Compound	Case	Functional	Remark	Result
oxygen interstitial close to the amorphous SiO2/amorphous InGaZnO4 interface	distance to interface 2 = 3.0 Å, in a-InGaZnO4, local coordination 1 In + 1 O at q = +1, 3 In at q = -2	HISS	one site in one model; includes a wider rearrangement of the stack; the same calculation in HSE06 missed its lab check	transition level above valence band of amorphous InGaZnO4 (+1/0) 2.00 eV
an O vacancy with added H near the interface of amorphous Al2O3 on amorphous InGaZnO4	1.2 Å into the amorphous Al2O3 from interface 1	HSE	one site in one model; one charge is only metastable; the passivant doesn't stay bonded at the defect; includes a wider rearrangement of the stack; this method missed its lab check	transition level above valence band of amorphous InGaZnO4 (+3/+2) 4.25 eV